Calculated properties

Sc6Se2S3 (space group C2/m, #12) by DFT-LDA => density of states N(E) averaged over approximately E_F ± 0.4 eV 0.549 states/eV per atom
TaWGe (space group P31m), Hf substituting for Ta, 1 in 9 by optPBE-vdW => density of states N(E) averaged over approximately E_F ± 0.4 eV 0.469 states/eV per atom
V-Mn-In compound V6MnIn (space group Pm-3, #200), neutral vanadium-on-manganese antisite, 32-site supercell by r2SCAN meta-GGA => density of states N(E) averaged over approximately E_F ± 0.4 eV 0.997 states/eV per atom
ZrGe (zirconium germanide) (space group C2/c, #15) by DFT-LDA => density of states N(E) averaged over approximately E_F ± 0.4 eV 0.389 states/eV per atom